DFT results

We ran CCSD(T)//PBE0-D3(BJ) on the gas-phase reaction SiH2(NEt2)2 + H2O → SiH(NEt2)2(OH) + H2 and found that its reaction enthalpy at 298 K is -103.6 kJ/mol. We ran DFT (r2SCAN) on O at an asymmetric GB (misorientation angle 22°, planes (10 -9 -1 7)/(5 -11 6 7)) in Ru (hcp) (lowest arrangement found, 6.75 solute atoms per nm²) (remark: not checked against measurements) and found that its segregation energy from its most stable site in bulk Ru (negative if bound) (mean per solute atom) is -2.53 eV. When gaseous WMe4 (name: tetramethyltungsten) is calculated with binary-encounter-Bethe (BEB) theory on Hartree-Fock orbitals with an ωB97M-V threshold (remark: not checked against measurements; Hartree-Fock's electronic state may differ from DFT's), the total electron-impact ionization cross section at 8 eV is 0.274 Å², the total electron-impact ionization cross section at 10 eV is 0.769 Å², the total electron-impact ionization cross section at 12 eV is 1.40 Å², the total electron-impact ionization cross section at 15 eV is 3.17 Å², the total electron-impact ionization cross section at 20 eV is 7.54 Å² and the total electron-impact ionization cross section at 30 eV is 13.2 Å². We ran DFT-PBEsol on ZrO2 (Pca2₁) doped with Ti at 6.25% of the cation sublattice (clamped to the polar phase's (111) plane at +1% biaxial strain, in its own lowest orientation, one quasi-random Zr30Ti2O64 cell) (remark: not checked against measurements) and found that its shortest edge of the pseudocubic cell is 5.046 Å, its middle edge of the pseudocubic cell is 5.067 Å and its longest edge of the pseudocubic cell is 5.282 Å.